Cr3GaC2 in P63/mmc (+1% uniaxial strain along [11-20], other dimensions held) was studied in HSE06 hybrid DFT, where its calculated VBM–CBM gap equals 0.00 eV. Ta5Rh in C2/m was studied in MACE-MPA-0 (machine-learned potential) (remark: without LO-TO splitting), where its highest phonon wavenumber at q = 0 (without LO–TO splitting) equals 159 1/cm. α-CF4 in C2/c (at 4 GPa) was studied in MN12-SX, where its calculated VBM–CBM gap equals 12.71 eV. Sr4MgO5 in I4/m was studied in MACE-MPA-0 (machine-learned potential), where its average volume per atom equals 16.1 Å3/atom.